Calculated properties

amorphous In-Zn oxide (In:Zn = 1:5), Zn atom (bonded to 4 O; 3.78 Å from the defect) at an O vacancy (charge +2; the missing O was bonded to 1 In and 3 Zn; nearest metals Zn at 2.0 Å, Zn at 2.2 Å, Zn at 2.5 Å, In at 2.6 Å and In at 3.3 Å) | r2SCAN meta-GGA (remark: such values missed their lab check; a learned potential made the glass; the sign means little, as η is near 1) | C_Q(⁶⁷Zn): -19.7 MHz | asymmetry ηQ of the quadrupole coupling tensor: 0.95